[r²SCAN] In₂O₃ (amorphous), O atom (bonded to 4 In; 3.50 Å from the defect) at interstitial H (charge +1; as a hydroxyl; nearest metals In at 2.4 Å, In at 2.7 Å, In at 2.7 Å, In at 2.8 Å and In at 2.8 Å) (remark: not checked against measurements; a learned potential made the glass; without the cell's charged background, about 0.2 eV higher per unit of positive charge; with the core hole its sign may differ): initial-state O 1s binding energy relative to the average for oxygen in the defect-free film = 0.50 eV, initial-state O 1s core-level binding energy shift relative to the same atom in the defect-free structure = 0.05 eV